First-principles data

formula  space group  theory  remark  E_f [eV/atom]
NiAuIn2  R3m, #160  hybrid DFT (HSE06)  -  0.09
As4Se3  R-3m, #166  HSE06+D3(BJ)  -  -0.06
ordered Zn0.25Mg0.75Se0.25Te0.75  Pmm2, #25  DFT (LDA)  doubtful: it includes the strain energy of another functional's geometry  -0.77
Ba2HgBiSb  P21/m, #11  DFT-PBEsol  -  -0.80
Lu2Pd2Si  Immm, #71  DFT-PBEsol  -  -0.90
AgInSnTe2Se2  P1  DFT-PBEsol  -  -0.26
HfTaRh6  P4/mmm, #123  hybrid DFT (HSE06)  -  -0.87
TiV2Ru  F-43m, #216  vdW-DF-C09  -  -0.30
Ti3CuAl2  P4/mmm, #123  optPBE-vdW  -  -0.31
TaCu5  P-62m  r2SCAN+SOC  -  0.09
TlFeS2  C2/m, #12  hybrid DFT (HSE06)  not the ground state; doubtful: it relaxed to a cell whose proportions differ from the given one's by over 8%  0.01
TiSn3S4Se4  P3m1, #156  DFT (LDA)  doubtful: it includes the strain energy of another functional's geometry  -0.63